Crystal; Space group; System; Method; Remark; Result
amorphous Ga-Zn mixed oxide with a molar Ga-to-Zn ratio of 5:1; -; O atom (bonded to 3 Ga at 1.81 to 1.96 Å), sample 4, generated by quenching, no defect introduced; LAK on r²SCAN geometries; "such values missed their lab check; a learned potential made the glass"; ¹⁷O C_Q 4.78 MHz
Re on Ta's site in amorphous Ta40W35Si25; -; mean over sites; DFT-r2SCAN; a learned potential made the glass; "q_Bader(Re) -0.71 e; volume assigned to rhenium by Bader partitioning of the charge density 18.4 Å³; magnetic moment of Re 0 μB; NN distance around Re 2.46 Å"
H-covered Ge(111); -; neutral Pb atom on Ge's site, 1.25 nm² cell; rev-vdW-DF2//r²SCAN+rVV10; r2SCAN+rVV10 missed its lab check; "segregation energy from the eighth atomic layer to the top atomic layer (negative if favourable) 0.16 eV; E_seg, L8 → L2 (negative if favorable) -0.03 eV; layer-8-to-layer-3 segregation energy, negative if favored -0.07 eV; energy of the substituent in layer 4 relative to layer 8 (negative if favourable) -0.02 eV"
first transition state in the aqueous cleavage of the Si-O bond of Si(OSiH3)3-OSiH3 (a cluster model of SiO2) by two HF; -; "3 further explicit waters, etchant at 1 mol/L, its parts already together, associative path; at this point: Si-F forms and H transfer"; ωB97M-V/SMD//B3LYP-D4; -; "bond order (Wiberg) of the Si–O linkage to the departing fragment 0.59; intrinsic atomic orbital partial charge on the central silicon atom 1.89 e; IAO atomic charge on the departing O atom -1.00 e; Wiberg bond order (WBO) of the forming silicon–fluorine bond 0.23"
bixbyite In2O3; Ia-3; Sn on In's site next to Zn on In's site, charge +1, spin 1/2, on the In site with 6 O at a mean 2.19 Å and the In site with 6 O at a mean 2.19 Å, about C1 symmetry, nucleus: In with 6 O at 2.12 to 2.29 Å, 4.79 Å from the atom with the most spin; DFT-HSE06; a lower, rearranged state exists; "e²Qq/h of ¹¹⁵In -108 MHz; electric field gradient asymmetry parameter 0.72; net spin within the atom's Voronoi cell 0.000 electrons; PAW-sphere s spin population of the atom -0.002 electrons; integrated d spin density inside the atomic PAW sphere 0.002 electrons"
the reaction SiH3N(CH3)2* → SiH2N(CH3)2* + H* on Si-terminated CoSi2(111) precovered with 1.3 iPr-amd per nm²; -; 1.49 nm² cell, iPr-amd: N,N'-diisopropylacetamidinate; harmonic transition-state theory on rev-vdW-DF2; "this method missed its lab check on clean surfaces' barriers; any barrier to entering the layer is left out; may be too fast, as any rise to the separated fragments isn't counted"; base-10 logarithm of the reaction probability per incident gas molecule at 300 °C, if not blocked by the layer -7.8
parallel-plate capacitor of wurtzite-type Al0.67Sc0.33N(0001) with both Mo(110) plates grounded; -; 8 cation planes thick, ordered alloy with zigzag chains of the rarer cation, bcc Mo strained to fit the film, abrupt single-domain model, with Hf in place of all the outermost cations at its top interface, polarized toward the top interface, planes counted from the interface that the polarization points away from; r²SCAN+rVV10; not checked against measurements; "average atoms-in-molecules (AIM) charge per cation in cation layer 7 2.23 e; average atoms-in-molecules (AIM) charge per cation in cation layer 8 1.81 e"
wet-etch step in which aqueous F⁻ breaks the Sc-O bond of the Sc2O3 cluster model ScF2(H2O)-OSc(OH)2(H2O); -; 3 additional explicit H₂O, etchant at 1 mol L⁻¹, path starting with binding of the new group at the metal center; B3LYP-D4/C-PCM; "this method missed its lab check; the metal has fewer neighbors than in many solids, so may react far more easily than its film; the metal may hold too few waters; ωB97M-V's barriers on metals are below measured ones; forms with a further bridge, which can be much lower, were left out"; Gibbs free energy increase at 25 °C between the two points that define the ωB97M-V barrier 38.7 kJ mol⁻¹